DFT results

TlPuO3(SeO3) (space group P1) by r²SCAN => volume per atom 19 Å^3/atom
Ag₂AuGa₈ (space group No. 12) by r²SCAN => volume per atom 19 Å^3/atom
BaCu₂Se₄Zr (space group No. 23) by r2SCAN+rVV10 => volume per atom 26 Å^3/atom
Hf₂InZn₂ (space group No. 127) by r²SCAN => volume per atom 19 Å^3/atom
AgPRhSr (space group No. 129) by r²SCAN => volume per atom 21 Å^3/atom
La₃Si₂Zn (space group No. 62) by r²SCAN => volume per atom 27 Å^3/atom
Co₄Ge₂ScSn₄ (space group No. 121) by r²SCAN => volume per atom 17 Å^3/atom
PtSTe (space group No. 156) by r2SCAN+rVV10 => volume per atom 21 Å^3/atom